Computed values

* antipolar orthorhombic (Pbca) Hf0.5Zr0.5O2 doped with 6.25 cat.% Gd, charge-compensated by oxygen vacancies on 1.56% of the O sites, lattice-matched to the polar phase's (111) plane under -3% biaxial strain, own minimum-energy orientation, cation disorder from a single Hf15Zr15Gd2O63 SQS: GGA-PBEsol (remark: not checked against measurements; 4f levels left out) calculated Eg (counting any defect levels) 3.33 eV
* monoclinic (P21/c) ZrO2 where Al and Y occupy 3.12% and 3.12% of the cation sites and compensating vacancies occupy 1.56% of the O sites, relaxed lattice parameters and positions (zero stress), one Zr30AlYO63 SQS, no configurational averaging: HSE06 hybrid DFT (remark: not checked against measurements) calculated Eg (counting any defect levels) 5.24 eV
* 5-layer stack of MoS2 in AbA BcB CbC AcA CbC stacking, atomic planes listed from the bottom, A/B/C for anions and a/b/c for cations: DFT-LDA (remark: not checked against measurements) calculated Eg 0.81 eV
* 180° polarization domain wall on (10-10) in wurtzite-structure AgI, zigzag 180° wall with IDB* atomic structure, +3% biaxial strain ⊥ Ps: HSE06 on r2SCAN+rVV10 geometries (remark: not checked against measurements; small changes of the gap are unreliable) calculated Eg (of a single domain, on the supercell's k-mesh) 2.56 eV, calculated Eg (with the walls, on the supercell's k-mesh) 2.51 eV, VBM shift relative to a single domain -0.02 eV, conduction band offset relative to a single domain -0.07 eV
* Y-doped tetragonal (P42/nmc) HfO2 with Y on 6.25% of cation sites and compensating vacancies on 1.56% of O sites, lattice-matched to the polar phase's (111) plane under +1% biaxial strain, own minimum-energy orientation, cation disorder from a single Hf30Y2O63 SQS: DFT-LDA (remark: not checked against measurements; the tetragonal cell is distorted, and is tetragonal only on average) calculated Eg (counting any defect levels) 4.32 eV
* polar orthorhombic (Pca21) Hf0.5Zr0.5O2 with Ga on 6.25% of the cation sites and compensating vacancies on 1.56% of the O sites, (001) film at -1% biaxial strain, one quasi-random Hf15Zr15Ga2O63 cell: r2SCAN meta-GGA (remark: not checked against measurements) calculated Eg (counting any defect levels) 4.10 eV
* scandium-doped wurtzite AlN (8.33% of cation sites), (0001) layer biaxially strained by -3%, one Al44Sc4N48 quasirandom cell, no configurational averaging: r2SCAN+rVV10 (remark: the same calculation in HSE06 missed its lab check) calculated Eg (counting any defect levels) 4.91 eV
* Zn/Ta-substituted SrTiO3 in the perovskite structure (1 Ti-site Zn and 2 Ti-site Ta per 8 f.u.), most stable of the configurations tested, unstressed, P1 space group: GGA-PBEsol (remark: not checked against measurements) calculated Eg 1.41 eV